| crystal | space group | system | method | formation energy [eV] |
|---|---|---|---|---|
| monoclinic Ga₂AlP₂As | Cm, no. 8 | neutral P on the As site (P_As), 36-atom supercell, referenced to the pure elements | PBEsol | -0.2 |
| InGaAlSb3 | P3m1 | neutral Al-on-Ga antisite, 24-atom cell, from the pure elements | PET-OMAD-S+D3(BJ) (machine-learned potential) | 0.1 |